r²SCANh predicts that Ga2Al5P4Sb3 in R3m has a calculated E$_{g}$ of 0.62 eV.
r²SCAN-L predicts that TiCoSi in P6$_{3}$mc, hexagonal has an atomic volume of 13.1 Å³/atom.
DFT-r2SCAN gives NaLuO$_{2}$ in P6$_{3}$/mmc, hexagonal (at 2 GPa) (remark: without LO-TO splitting) a highest optical phonon frequency at Γ of 529 cm^-1.
CHGNet 0.3.0 (machine-learned potential) gives HfTa$_{2}$WO$_{10}$ in P4mm, tetragonal (+1.8% shear strain between [110] and [001]) a lowest zone-centre optic mode frequency (negative when imaginary) of 23.88 cm^-1.
PBEsol+U gives InVO$_{4}$ in F$\bar{4}$3m, cubic a lowest zone-centre optic mode frequency (negative when imaginary) of -79.94 cm^-1.
PET-OMAD-S (machine-learned potential) gives Ga2AlInAs4 in #38 an atomic volume of 24.1 Å³/atom.
rev-vdW-DF2 gives In3GaSe2S2 in R3m (+1.5% uniaxial strain along [11-20]) a calculated E$_{g}$ (direct) of 0.487 eV.
r²SCAN+D4 gives PoAlGaTe$_{4}$ in I$\bar{4}$, tetragonal an E$_{form}$ of -0.37 eV/atom.
PET-OMat-S (machine-learned potential) predicts that Ti$_{3}$Mo$_{3}$N$_{4}$ in P4mm, tetragonal has a polycrystalline shear modulus in the Voigt-Reuss-Hill approximation of 103.2 GPa, a Hill Young's modulus E$_{H}$ of 273.3 GPa, an elastic modulus C$_{11}$ of 415.6 GPa, an elastic modulus C$_{12}$ of 232.3 GPa, an elastic modulus C$_{13}$ of 152.2 GPa and an elastic modulus C$_{33}$ of 424.4 GPa.
rev-vdW-DF2 predicts that Ag$_{2}$InGaSSe$_{3}$ in P1, triclinic has a calculated E$_{g}$ of 0.25 eV.
N12 gives diamond (C) (+3.38% shear strain between [001] and [110]) an energy relative to the unstrained structure of 10.92 meV per atom and a τ of 18.80 GPa.
HSE12s predicts that Ga$_{4}$AlP$_{2}$BiSb$_{2}$ in Cm, monoclinic (remark: doubtful) has an effective mass of electrons of 0.07 m₀.
r²SCAN+D3(BJ) gives MgCdZn$_{2}$Te$_{4}$ in Amm2, orthorhombic an atomic volume of 30.9 Å³/atom.
DFT-PBEsol predicts that GaAl$_{2}$NP$_{2}$ in P3m1, trigonal (-1% biaxial strain in the (0001) plane) has an energy relative to the unstrained structure of 2.281 meV per atom and a mean biaxial stress (tension positive) of -2.131 GPa.
DFT-r2SCAN predicts that Ru$_{2}$PtPd in P4/mmm, tetragonal has a lowest zone-centre optic mode frequency (negative when imaginary) of 117.4 cm^-1.
DFT-PBEsol predicts that NaYIn$_{2}$Br$_{6}$ in R3, rhombohedral has a polycrystalline shear modulus in the Voigt-Reuss-Hill approximation of 4.52 GPa, a Hill Young's modulus E$_{H}$ of 12.35 GPa, an elastic modulus C$_{11}$ of 25.98 GPa, an elastic modulus C$_{12}$ of 19.08 GPa and an elastic modulus C$_{13}$ of 11.85 GPa.
DFT-HSE06 predicts that KLiSnS2 in C2/m has a calculated E$_{g}$ (direct) of 2.408 eV.
PET-OMAD-S (machine-learned potential) predicts that Cu$_{6}$In$_{2}$N in Fm$\bar{3}$m, cubic has a polycrystalline shear modulus in the Voigt-Reuss-Hill approximation of 31.01 GPa, a Hill Young's modulus E$_{H}$ of 85.78 GPa, an elastic modulus C$_{11}$ of 167.5 GPa, an elastic modulus C$_{12}$ of 99.58 GPa, an elastic modulus C$_{44}$ of 29.20 GPa and a Poisson's ratio (Voigt–Reuss–Hill average) of 0.383.
DFT-PBEsol gives ZrTaMo$_{2}$ in Fm$\bar{3}$m, cubic a Debye temperature derived from elastic moduli of 267.4 K.
DFT-PBEsol gives CdBe$_{3}$SeTe$_{3}$ in Amm2, orthorhombic a transverse wave speed c$_{T}$ in a polycrystalline solid of 2.370 km/s and a Debye temperature derived from elastic moduli of 274.2 K.
PET-OMat-S (machine-learned potential) predicts that ScNiAl in P6$_{3}$/mmc, hexagonal (remark: without LO-TO splitting) has a highest optical phonon frequency at Γ of 341 cm^-1.
HSE06+D3(BJ) predicts that InGaBi2S2 in Cm has an excess enthalpy over a mechanical mixture of C2/m InBiS and C2/m GaBiS of 4.971 meV per atom.
PET-MAD-S 1.6 (machine-learned potential) gives Ba4SnP in P4/mmm a lowest zone-centre optic mode frequency (negative when imaginary) of 16.06 cm^-1.
DFT-PBEsol gives Zn$_{2}$N in Pnnm, orthorhombic a lowest zone-centre optic mode frequency (negative when imaginary) of 67.91 cm^-1.